DFT results

rhombohedral LAO in R-3c, rhombohedral, point defect Cl_i, under the most favourable growth conditions for the dopant, Δμ_Cl = -1.27 eV relative to the elemental phase by r2SCAN with HSE06 band edges (remark: a lower state may be missing; not converged with the cell's size; the guest may have taken a host atom's site; not checked against measurements) => E_form at the VBM (q = -1) 11.22 eV